DFT results

Within r2SCAN+rVV10, a two-dimensional structure of CrS$_8$Sb$_3$ in R$\bar{3}$m, no. 166 (1 monolayer) is found to have a ΔH$_f$ of -0.39 eV atom⁻¹. Within r²SCAN, a neutral Pt-on-Zn antisite defect in Fe$_2$Pt$_9$Zn in P4/mmm, no. 123 (48-site supercell) is found to have a DOS near E$_F$ (about ±0.4 eV) of 0.739 states/eV per atom, a spin polarisation near the Fermi level of -8.52 % and a maximum site-projected spin moment of 3.576 μ_B. Within optB88-vdW, the (010) surface of Ni3AsS in Pmc21 (12.9 Å film) is found to have a DOS near E$_F$ (about ±0.2 eV) of 0.742 states/eV per atom. the Al$_3$Cr (0001) surface in P6$_3$/mmc, no. 194 (t$_{film}$ = 4.5 Å) was studied in LDA, where its net magnetization equals 0.00 μB per atom. Ge$_5$MoN$_8$ in Pmna, no. 53 (long dopant–dopant distance) was studied in TPSS (remark: doubtful: the moment doesn't fit the electron count, so bands are partly filled on this k-mesh), where its calculated electronic gap between occupied and empty levels equals 0.000 eV. Within r²SCAN, a neutral vacant Hf site (11-fold site) in Bi$_2$Hf$_6$Si in P31m, no. 157 (27-site supercell) is found to have a DOS near E$_F$ (about ±0.4 eV) of 0.400 states/eV per atom. Within rVV10, the neutral S self-interstitial in Hf$_3$S$_7$TeZr in Pm, no. 6 (24-site supercell) is found to have a DOS near E$_F$ (about ±0.4 eV) of 0.170 states/eV per atom. A neutral Sc-on-Ga antisite defect in AgGa$_2$Sc$_4$Zn in R$\bar{3}$m, no. 166 (32-site supercell) was studied in r²SCAN, where its mean radial displacement of the defect's first coordination shell (positive outward) equals 0.110 Å and its maximum host-atom displacement equals 0.201 Å. the Au$_2$BaMg$_5$ (1 0 0) surface in Immm, no. 71 (t$_{film}$ = 10.8 Å) was studied in LDA, where its calculated band-gap energy equals 0.00 eV. Within HSE12, the CoCu$_5$Y$_6$ (0 0 1) surface in Immm, no. 71 (t$_{film}$ = 7.2 Å) (remark: doubtful) is found to have a DOS near E$_F$ (about ±0.2 eV) of 0.592 states/eV per atom. the La$_6$NO$_5$ (0 1 0) surface in C2/m, no. 12 (t$_{film}$ = 16.3 Å) was studied in HSE, where its calculated band-gap energy equals 0.00 eV. Within r²SCAN, AsGa$_2$In$_2$P$_3$ in P1, no. 1 is found to have a lattice parameter a of 4.038 Å, a cell parameter along the b axis of 6.996 Å and a cell parameter along the c axis of 13.96 Å. Within LDA, Al$_5$Ga$_2$N$_7$ in C2/m, no. 12 is found to have a calculated largest gap near E$_F$ of 2.743 eV and a calculated electronic gap between occupied and empty levels of 2.743 eV. Within HSEsol, a substitutional Sb impurity at the Sn site in Ga$_2$SnTi$_5$ in Fmmm, no. 69 (1/4 substitution) is found to have a DOS near E$_F$ (about ±0.4 eV) of 0.716 states/eV per atom. Within HSE, a neutral vacant Y site (site 1 of 2) in Cu$_4$Si$_2$Y$_3$ in C2/m, no. 12 (27-site supercell) is found to have a DOS near E$_F$ (about ±0.4 eV) of 0.329 states/eV per atom. Within GGA-PBEsol, a substitutional N impurity at the O site (3-fold site) in BaO$_2$Zn in Pnma, no. 62 (1/16 substitution) is found to have a net spin magnetic moment per cell of 1 μ_B and a maximum site-projected spin moment of 0.474 μ_B.